We ran PBEsol+DMFT on neutral H at an interstitial site in copper iron sulfide (CuFe$_2$S$_3$) (space group Pnma) (cell size N$_{atoms}$ = 24) and found that its largest persistent d-electron local moment in the paramagnet is 0.598 μB and its largest unscreened (instantaneous) d-shell local moment is 1.893 μB.